CsP3 (space group I4/mcm) by DFT (PBEsol) -> softest optical mode frequency at q = 0 (negative if unstable) 16.58 1/cm
Na3AuI2 (space group No. 139) by HISS+SOC -> softest optical mode frequency at q = 0 (negative if unstable) 22.35 1/cm
Zn6TiO8 (space group No. 225), uniaxial strain ε = -0.75% along [111] by DFT (r2SCAN) -> softest optical mode frequency at q = 0 (negative if unstable) 64.06 1/cm, ε∞ (isotropic average) 4.704, long-wavelength index of refraction (isotropic average) 2.169, birefringence (ne − no) -0.008
Rb2BaPtO4 (space group No. 119) by hybrid DFT (HSE06) -> softest optical mode frequency at q = 0 (negative if unstable) -48.30 1/cm
CoAl (space group No. 198) by hybrid DFT (HSE06) -> softest optical mode frequency at q = 0 (negative if unstable) 198.9 1/cm
GeSi4C5 (space group Imm2) by DFT (PBEsol) -> softest optical mode frequency at q = 0 (negative if unstable) 189.1 1/cm
PdSnSe2 (space group No. 166) by SG4 -> softest optical mode frequency at q = 0 (negative if unstable) 92.91 1/cm
K2SnMg2Te4 (space group No. 12), in the Tl2SnMg2Te4 lattice by DFT (r2SCAN) -> softest optical mode frequency at q = 0 (negative if unstable) 31.38 1/cm
ScNbO4 (space group No. 36), under biaxial strain of +2.4% in the (001) plane by DFT (PBEsol) -> softest optical mode frequency at q = 0 (negative if unstable) -61.40 1/cm
NiTa (space group P4/nmm) by SevenNet-l3i5 (machine-learned potential) -> softest optical mode frequency at q = 0 (negative if unstable) 90.40 1/cm
TiTaGe (space group No. 129) by PET-OMAD-S (machine-learned potential) -> softest optical mode frequency at q = 0 (negative if unstable) 62.83 1/cm
LiScNiSi (space group F-43m), +1.2% biaxial strain in the (001) plane by PET-OMat-S (machine-learned potential) -> softest optical mode frequency at q = 0 (negative if unstable) 205.9 1/cm